Calculated properties

According to DFT (r2SCAN), RuSi2 (Cmce) (at 600 K) has a κph ∥ a of 10 W/(m·K), a lattice thermal conductivity along the b axis of 9.4 W/(m·K) and a c-axis phonon thermal conductivity kph of 8.9 W/(m·K).
At the DFT (r2SCAN) level, ZnAu2F8 (P21/c) (at 300 K) shows a lattice thermal conductivity (kL) of 1.3 W/(m·K), an isotopically pure lattice thermal conductivity of 1.3 W/(m·K), a κL at 100 nm grain size of 1.1 W/(m·K), a lattice thermal diffusivity of 0.53 mm²/s, a volumetric specific heat at constant volume of 2.48 MJ/(m³ K) and a heat-capacity-weighted relative anharmonic linewidth (% of phonon frequency) of 4.6.
According to r2SCAN + spin-orbit coupling, conduction electrons in BiAs2S4 (P1) (remark: The undoped crystal's own electrons and holes change the coefficient by 10 μV/K or more up to 10¹⁸ per cm³ at 900 K, and the second set's often at heavier doping and lower temperature too. Those values hang on the gap, and on giving electrons and holes the same relaxation time. r2SCAN usually makes a gap too narrow. HSE06 gives these bands a gap of 1.36 eV) has a S (600 K, doping 1e+18 cm⁻³) of -632 μV/K, a S (600 K, doping 1e+19 cm⁻³) of -434 μV/K, a S (600 K, doping 1e+20 cm⁻³) of -241 μV/K and a S (600 K, doping 1e+21 cm⁻³) of -80 μV/K.
At the DFT (r2SCAN) level, TaNiGe (Pnma) shows a calculated Eg (with SOC) of 0.00 eV.
According to r2SCAN+rVV10, KNbH2Cl8 (P-1) (remark: without LO-TO splitting) has a top zone-centre optical mode of 2635 cm⁻¹.
According to DFT (r2SCAN), ThCr2Si2-type BaRh2As2 has a temperature coefficient of resistivity at 300 K of 0.35 % per K, a ρ(77 K) of 7.1 micro-ohm cm, a 300 K resistivity of a 8 nm line along the most conductive of the three axes of 49 micro-ohm cm, a current-weighted MFP at 300 K of 4.1 nm, a Drude relaxation time at 300 K of 7.5 fs and a κe (Wiedemann–Franz, 300 K) of 19 W/(m·K).
According to DFT (r2SCAN), Zr3WN6 (Cmc21) has a largest phonon frequency in the Brillouin zone of 947 cm⁻¹, an ωLO,max at Γ of 946 cm⁻¹, a mean phonon frequency of 395 cm⁻¹, a TD derived from the average phonon frequency of 758 K, a largest gap in the vibrational density of states (VDOS) of 59 cm⁻¹ and a vibrational energy at 0 K of 73.5 meV/atom.
At the PBEsol + spin-orbit coupling level, ZrTa3C4 (Pm-3m) shows a critical temperature for superconductivity with Coulomb parameter μ* = 0.10 of 7.9 K and a critical temperature for superconductivity with Coulomb parameter μ* = 0.16 of 3.9 K.
According to r2SCAN+rVV10, RbEu2Br5 (I4/mcm) (at 300 K) has a frequency at 50% cumulative lattice thermal conductivity of 32 cm⁻¹ and a frequency at 90% cumulative lattice thermal conductivity of 76 cm⁻¹.
According to HSE06 + spin-orbit coupling, positive charge carriers (holes) in CaYCuTe2Se (Cmcm) has a maximum S²σ/τ at 300 K for abs(S) ≥ 100 μV/K of 2.2 ×10¹⁰ W/(m K² s) and a maximum S²σ/τ at 600 K for abs(S) ≥ 100 μV/K of 14 ×10¹⁰ W/(m K² s).
At the DFT (r2SCAN) level, GdPd2Si2 (I4/mmm) (remark: without LO-TO splitting) shows a top zone-centre optical mode of 427 cm⁻¹.
According to r2SCAN+U and HSE06, RbWO(P2O7) (P21/c) has a high-frequency dielectric constant of 2.67, an ionic contribution to the dielectric constant of 4.14, a refractive index n of 1.63, a Δn of 0.042, an optical reflectivity at photon energies below Eg of 0.058 and an electronic polarizability volume of 15.3 Å³ per formula unit.